Hf1 Se4 Ta1 (P-3m1, trigonal), ε_biax = +1% in the (0001) plane by MS-PBEl -> theoretical band gap 0.0 eV
ZrPd6Ga (Amm2), +1.5% biaxial strain in the (001) plane, other dimensions held by HSE06 hybrid DFT -> theoretical band gap 0.0 eV
Co2 Ni1 Ti1 (P4/mmm, tetragonal) by mBEEF (remark: doubtful) -> theoretical band gap 0.0 eV
Nb1 Pt1 Se6 Sn1 (R3, rhombohedral), at 1 GPa by PBEsol+DMFT -> theoretical band gap 0.0 eV
Cr1 Na1 Te2 (P-3m1, trigonal) by HSE06 hybrid DFT -> theoretical band gap 0.6 eV
As4 Hf1 Ni3 Pd1 Ti2 (Pm, monoclinic) by HSE03 -> theoretical band gap 0.0 eV
Cu1 Fe4 Ta5 (P4/mmm, tetragonal) by PBEsol+DMFT -> theoretical band gap 0.0 eV
Au1 Cl3 (P2_1/c, monoclinic) by r2SCAN+D3(BJ) -> theoretical band gap 1.3 eV